HISS gives the (Va_O–Y_Hf) defect complex in monoclinic hafnium(IV) oxide (O site, CN = 3 (Hf), d_avg = 2.08 Å, M = 0 μB (q = +1), 1 μB (q = 0), metastable at q = 0) (remark: such values missed their lab check) a vertical emission energy for radiative electron capture at charge state +1 of 0.63 eV and an optical ionization energy (vertical) for electron detrapping from charge 0 of 3.42 eV.